Compound  Space group  Theory  Result
sodium iridium oxide Na5IrO6  #12  DFT (r2SCAN)  EFG tensor eigenvalue Vzz for Ir 6.31 ×10²¹ V/m²; EFG asymmetry parameter η at the Ir site 0.20; size of the Ir NMR quadrupolar coupling CQ 124 MHz; highest zero-field quadrupole resonance frequency of the Ir nuclei 62.6 MHz
yttrium scandium gold oxide YSc2AuO  #123  DFT (r2SCAN)  EFG tensor eigenvalue Vzz for Au -1.08 ×10²¹ V/m²; EFG asymmetry parameter η at the Au site 0.00; size of the Au NMR quadrupolar coupling CQ 14.3 MHz; highest zero-field quadrupole resonance frequency of the Au nuclei 7.13 MHz
intermetallic La6Ag2Au  #164  DFT (r2SCAN)  EFG tensor eigenvalue Vzz for Au 12.8 ×10²¹ V/m²; EFG asymmetry parameter η at the Au site 0.00; size of the Au NMR quadrupolar coupling CQ 169 MHz; highest zero-field quadrupole resonance frequency of the Au nuclei 84.6 MHz
Ba2SrIn2  P-3m1  DFT (r2SCAN)  EFG tensor eigenvalue Vzz for In -2.35 ×10²¹ V/m²; size of the In NMR quadrupolar coupling CQ 43.9 MHz; highest zero-field quadrupole resonance frequency of the In nuclei 7.32 MHz
rubidium potassium mercury fluoride Rb2KHgF6  #2  DFT (r2SCAN)  EFG tensor eigenvalue Vzz for Hg -17.1 ×10²¹ V/m²; EFG asymmetry parameter η at the Hg site 0.14; size of the Hg NMR quadrupolar coupling CQ 160 MHz; highest zero-field quadrupole resonance frequency of the Hg nuclei 80.5 MHz
intermetallic Fe2Ni3Ir2  #12  DFT (r2SCAN)  EFG tensor eigenvalue Vzz for Ir -4.19 ×10²¹ V/m²; EFG asymmetry parameter η at the Ir site 0.06; size of the Ir NMR quadrupolar coupling CQ 82.7 MHz; highest zero-field quadrupole resonance frequency of the Ir nuclei 41.4 MHz
intermetallic Co2Ir  #191  DFT (r2SCAN)  EFG tensor eigenvalue Vzz for Ir -7.31 ×10²¹ V/m²; EFG asymmetry parameter η at the Ir site 0.00
europium gold oxide Eu3AuO6  #2  DFT (r2SCAN)  EFG tensor eigenvalue Vzz for Au 15.7 ×10²¹ V/m²; EFG asymmetry parameter η at the Au site 0.31; size of the Au NMR quadrupolar coupling CQ 208 MHz; highest zero-field quadrupole resonance frequency of the Au nuclei 106 MHz
BaPt4B4  I4/m  DFT (r2SCAN)  EFG tensor eigenvalue Vzz for Pt -11.9 ×10²¹ V/m²; EFG asymmetry parameter η at the Pt site 0.12
Sc3RuPt2  P4/mmm  DFT (r2SCAN)  EFG tensor eigenvalue Vzz for Pt -13.3 ×10²¹ V/m²; EFG asymmetry parameter η at the Pt site 0.00
CaLa6Mg  C2/m  DFT (r2SCAN)  EFG tensor eigenvalue Vzz for Ca 0.41 ×10²¹ V/m²; EFG asymmetry parameter η at the Ca site 0.44; size of the Ca NMR quadrupolar coupling CQ 0.401 MHz; highest zero-field quadrupole resonance frequency of the Ca nuclei 0.084 MHz; EFG tensor eigenvalue Vzz for Mg -0.15 ×10²¹ V/m²; EFG asymmetry parameter η at the Mg site 0.77
CaIrPN  P4/nmm  DFT (r2SCAN)  EFG tensor eigenvalue Vzz for Ir 4.43 ×10²¹ V/m²; EFG asymmetry parameter η at the Ir site 0.00
intermetallic CaYIr  #12  DFT (r2SCAN)  EFG tensor eigenvalue Vzz for Ir 14.3 ×10²¹ V/m²; EFG asymmetry parameter η at the Ir site 0.56; size of the Ir NMR quadrupolar coupling CQ 283 MHz; highest zero-field quadrupole resonance frequency of the Ir nuclei 149 MHz
intermetallic Ca4Pd7Au6  #229  DFT (r2SCAN)  EFG tensor eigenvalue Vzz for Au -19.3 ×10²¹ V/m²; EFG asymmetry parameter η at the Au site 0.00; size of the Au NMR quadrupolar coupling CQ 256 MHz; highest zero-field quadrupole resonance frequency of the Au nuclei 128 MHz
intermetallic Sc3PdAuIn3  #174  DFT (r2SCAN)  EFG tensor eigenvalue Vzz for Au 13.1 ×10²¹ V/m²; EFG asymmetry parameter η at the Au site 0.00; size of the Au NMR quadrupolar coupling CQ 173 MHz; highest zero-field quadrupole resonance frequency of the Au nuclei 86.6 MHz
lithium yttrium osmium oxide LiY2OsO6  #14  DFT (r2SCAN)  EFG tensor eigenvalue Vzz for Os 3.36 ×10²¹ V/m²; EFG asymmetry parameter η at the Os site 0.73; size of the Os NMR quadrupolar coupling CQ 69.8 MHz; highest zero-field quadrupole resonance frequency of the Os nuclei 37.8 MHz
sodium rhodium iridium selenide Na4Rh3IrSe8  #166  DFT (r2SCAN)  EFG tensor eigenvalue Vzz for Ir 8.80 ×10²¹ V/m²; EFG asymmetry parameter η at the Ir site 0.00; size of the Ir NMR quadrupolar coupling CQ 174 MHz; highest zero-field quadrupole resonance frequency of the Ir nuclei 86.8 MHz
intermetallic Y2PtGa3  #69  DFT (r2SCAN)  EFG tensor eigenvalue Vzz for Pt 38.8 ×10²¹ V/m²; EFG asymmetry parameter η at the Pt site 0.05
palladium gold phosphide Pd5AuP  #123  DFT (r2SCAN)  EFG tensor eigenvalue Vzz for Au 2.53 ×10²¹ V/m²; EFG asymmetry parameter η at the Au site 0.00; size of the Au NMR quadrupolar coupling CQ 33.4 MHz; highest zero-field quadrupole resonance frequency of the Au nuclei 16.7 MHz
intermetallic CaPtGa3  #63  DFT (r2SCAN)  EFG tensor eigenvalue Vzz for Pt 10.9 ×10²¹ V/m²; EFG asymmetry parameter η at the Pt site 0.27
Gd2Co2Hg  Cmmm  DFT (r2SCAN)  EFG tensor eigenvalue Vzz for Hg -27.0 ×10²¹ V/m²; EFG asymmetry parameter η at the Hg site 0.09; size of the Hg NMR quadrupolar coupling CQ 253 MHz; highest zero-field quadrupole resonance frequency of the Hg nuclei 127 MHz
Pd8AuGa2  C2/m  DFT (r2SCAN)  EFG tensor eigenvalue Vzz for Au -4.41 ×10²¹ V/m²; EFG asymmetry parameter η at the Au site 0.69; size of the Au NMR quadrupolar coupling CQ 58.4 MHz; highest zero-field quadrupole resonance frequency of the Au nuclei 31.4 MHz
BaAu2SiS4  #23  r²SCAN+rVV10  EFG tensor eigenvalue Vzz for Au -44.3 ×10²¹ V/m²; EFG asymmetry parameter η at the Au site 0.01
lanthanum platinum gold silicide La2Pt3AuSi4  #115  DFT (r2SCAN)  EFG tensor eigenvalue Vzz for Au -9.31 ×10²¹ V/m²; EFG asymmetry parameter η at the Au site 0.00
intermetallic RhIr2Pt2  #12  DFT (r2SCAN)  EFG tensor eigenvalue Vzz for Pt 0.39 ×10²¹ V/m²; EFG asymmetry parameter η at the Pt site 0.04
intermetallic CaAuIn  #187  DFT (r2SCAN)  EFG tensor eigenvalue Vzz for Au 35.5 ×10²¹ V/m²; EFG asymmetry parameter η at the Au site 0.00
HgGeSe  #12  r²SCAN+rVV10  EFG tensor eigenvalue Vzz for Hg 12.4 ×10²¹ V/m²; EFG asymmetry parameter η at the Hg site 0.96; size of the Hg NMR quadrupolar coupling CQ 116 MHz; highest zero-field quadrupole resonance frequency of the Hg nuclei 66.3 MHz
AuSe6Br2  #2  r²SCAN+rVV10  EFG tensor eigenvalue Vzz for Au 15.7 ×10²¹ V/m²; EFG asymmetry parameter η at the Au site 0.76; size of the Au NMR quadrupolar coupling CQ 208 MHz; highest zero-field quadrupole resonance frequency of the Au nuclei 113 MHz
ZnIr2S4  Fd-3m  DFT (r2SCAN)  EFG tensor eigenvalue Vzz for Ir -13.2 ×10²¹ V/m²; EFG asymmetry parameter η at the Ir site 0.00; size of the Ir NMR quadrupolar coupling CQ 261 MHz; highest zero-field quadrupole resonance frequency of the Ir nuclei 131 MHz
yttrium osmium silicide YOs2Si2  #139  DFT (r2SCAN)  EFG tensor eigenvalue Vzz for Os 18.4 ×10²¹ V/m²; EFG asymmetry parameter η at the Os site 0.00; size of the Os NMR quadrupolar coupling CQ 382 MHz; highest zero-field quadrupole resonance frequency of the Os nuclei 191 MHz
IrO(PO4)  #15  DFT (r2SCAN)  EFG tensor eigenvalue Vzz for Ir 16.7 ×10²¹ V/m²; EFG asymmetry parameter η at the Ir site 0.66; size of the Ir NMR quadrupolar coupling CQ 330 MHz; highest zero-field quadrupole resonance frequency of the Ir nuclei 177 MHz; EFG asymmetry parameter η at the P site 0.10
calcium iridium aluminum silicide CaIrAlSi2  #119  DFT (r2SCAN)  EFG tensor eigenvalue Vzz for Ir -5.82 ×10²¹ V/m²; EFG asymmetry parameter η at the Ir site 0.00